DFT-LDA run on C11b WSi2 (001), 3.9 Å slab finished: density of states within about 0.2 eV of the Fermi level = 1.050 states/eV per atom
DFT (r2SCAN) run on Ge5Si3 (Cm, #8), neutral Ge self-interstitial, supercell size: 32 atoms (remark: doubtful: the result may have an error that comes from the set-up or the analysis) finished: largest shift of a host atom = 2.225 Å
DFT-LDA run on TiPI (P3m1), sheet, 4 layers (remark: doubtful) finished: work function = 3.84 eV
DFT (r2SCAN) run on Pt4GeSi3 (Pm, #6) finished: density of states within about 0.4 eV of the Fermi level = 0.240 states/eV per atom
PET-MAD-S 1.6+D3(BJ) (machine-learned potential) run on Sc3AlGa2N6 (C2/m), neutral Ga vacancy, 36-atom cell, from the pure elements finished: defect formation energy = 6.37 eV
DFT (r2SCAN) run on HfZrNbN3 (I4mm, #107) finished: density of states within about 0.2 eV of the Fermi level = 0.357 states/eV per atom
vdW-DF-cx run on Al3N2As (P3m1), (11-20) surface, 9.8 Å film finished: density of states within about 0.2 eV of the Fermi level = 0.057 states/eV per atom
DFT (PBE) run on Cr (Im-3m), (110) surface, 10.0 Å film (remark: doubtful) finished: density of states within about 0.2 eV of the Fermi level = 0.998 states/eV per atom